DFT results

r2SCAN predicts that wurtzite MgS (P63mc) has an absolute value of the nuclear quadrupole coupling constant of sulfur of 0.259 MHz and a S NQR frequency ν_NQR (highest line) of 0.130 MHz. r²SCAN+U predicts that cesium actinium plutonium oxide (Cs3Ac3PuO8) (R-3m) has an electric field gradient V_zz at Cs of -17.0 ×10²¹ V/m², an electric field gradient asymmetry η at the cesium nucleus of 0.02, an absolute value of the nuclear quadrupole coupling constant of cesium of 1.41 MHz, a Cs NQR frequency ν_NQR (highest line) of 0.302 MHz, an electric field gradient V_zz at Ac of 58.6 ×10²¹ V/m² and an electric field gradient asymmetry η at the actinium nucleus of 0.32.